{"compound": "monoclinic ordered GaTe0.125Se0.375S0.5", "space_group": "Pm, No. 6", "system": "point defect Br_S (site 1 of 4), on 1 of 8 sublattice sites", "method": "r²SCAN+D3(BJ)-ATM+SOC", "remark": "doubtful: it includes the strain energy of another functional's geometry", "substitution energy [eV]": 1.30}
{"compound": "rhombohedral Bi2ScNaO6", "space_group": "R3, No. 146", "system": "point defect Sb_Bi (site 1 of 2), on 1 of 8 sublattice sites", "method": "PET-OMat-S (machine-learned potential)", "substitution energy [eV]": -2.13}
{"compound": "A15 SnMo3", "space_group": "Pm-3n, No. 223", "system": "point defect Mn_Mo, on 1 of 24 sublattice sites", "method": "PBEsol", "substitution energy [eV]": 0.57}
{"compound": "1T-NbSe2", "system": "point defect Y_Nb, on 1 of 9 sublattice sites", "method": "r2SCAN", "remark": "doubtful: it includes the strain energy of another functional's geometry", "substitution energy [eV]": -1.65}
{"compound": "rhombohedral ordered Mg0.25Hg0.25Zn0.5Te", "space_group": "R3m, No. 160", "system": "point defect Al_Zn (site 2 of 2), on 1 of 8 sublattice sites", "method": "MS-PBEl", "remark": "doubtful: it includes the strain energy of another functional's geometry", "substitution energy [eV]": 0.76}
{"compound": "LaPt2PdSi2", "space_group": "C2/m", "system": "Au substituting for Pt, 1 in 8", "method": "HSE06", "substitution energy [eV]": 1.59}
{"compound": "orthorhombic TiBaO3", "space_group": "Amm2, No. 38", "system": "point defect Ir_Ti, on 1 of 6 sublattice sites", "method": "vdW-DF-C09", "remark": "doubtful: it includes the strain energy of another functional's geometry", "substitution energy [eV]": 7.75}
{"compound": "chalcopyrite CuBS2", "system": "point defect In_B, on 1 of 8 sublattice sites", "method": "r2SCAN", "substitution energy [eV]": 0.40}
{"compound": "monoclinic Bi2SnPd6", "space_group": "Cm, No. 8", "system": "point defect Al_Sn, on 1 of 4 sublattice sites", "method": "MACE-MPA-0 (machine-learned potential)", "substitution energy [eV]": -0.50}
{"compound": "HfCuSn", "space_group": "I4/mmm", "system": "Sb substituting for Sn, 1 in 10", "method": "r²SCAN+rVV10", "substitution energy [eV]": -0.34}
{"compound": "trigonal Ag2HPO4", "space_group": "P3_112, No. 151", "system": "point defect Ni_Ag (5-fold site), on 1 of 6 sublattice sites", "method": "r²SCAN+rVV10", "substitution energy [eV]": 0.21}
{"compound": "L12 SnPt3", "space_group": "Pm-3m, No. 221", "system": "point defect Lu_Sn, on 1 of 8 sublattice sites", "method": "r2SCAN", "substitution energy [eV]": -2.94}
{"compound": "trigonal AlFe8Nb2Ta", "space_group": "P3m1, No. 156", "system": "point defect Cu_Fe (site 2 of 4), on 1 of 24 sublattice sites", "method": "vdW-DF2", "remark": "doubtful: it includes the strain energy of another functional's geometry", "substitution energy [eV]": 0.66}
{"compound": "roquesite (InCuS2)", "system": "point defect Br_S, on 1 of 16 sublattice sites", "method": "HSE06", "remark": "doubtful: it includes the strain energy of another functional's geometry", "substitution energy [eV]": 1.46}
{"compound": "TiPtS3Se", "space_group": "P3m1", "system": "Sb substituting for S (site 3 of 3), 1 in 12", "method": "SG4", "remark": "doubtful: it includes the strain energy of another functional's geometry", "substitution energy [eV]": 1.63}
{"compound": "Mn2SnS4", "space_group": "Cmmm", "system": "Br substituting for S (5-fold site), 1 in 16", "method": "mBEEF", "remark": "doubtful: it includes the strain energy of another functional's geometry", "substitution energy [eV]": 0.46}